Computed values

Q: What does transition-state theory on rev-vdW-DF2//r2SCAN+rVV10 give for the reaction Ru(tmm)(CO)3 → Ru(tmm)(CO)2* + CO (Ru(tmm)(CO)3 = tricarbonyl(trimethylenemethane)ruthenium) at a full inhibitor layer of butanethiol (bound by BuSH + OH* → C4H9S* + H2O; 2.7 per nm²) on non-crystalline TiO2 with 4.1 surface OH groups per square nanometer (at a gas pressure of 10 Pa, in a 1.46 nm² simulation cell) (remark: not checked against measurements; one patch of a glass that a learned potential made; with estimated vibrations)?
A: The log10(k/s⁻¹) from the adsorbed state at 250 °C is -7.1.

Task: estimate the transition-state theory on ωB97M-V//r2SCAN+rVV10 result for the reaction O-H* + SiH3(NSi2H6) → O-SiH2(NSi2H6)* + H2 on amorphous SiO2 with a methylated surface, used as a model of SiOCH, having 2.8 Si-CH3 and 1.4 OH per square nanometer (at a gas pressure of 10 Pa, in a 1.45 nm² simulation cell) (remark: r2SCAN+rVV10 missed its lab check on sticking probabilities; one patch of a glass that a learned potential made; the slab may have a lower form; with estimated vibrations).
Answer: log10(k/s⁻¹) from the adsorbed state at 250 °C -2.2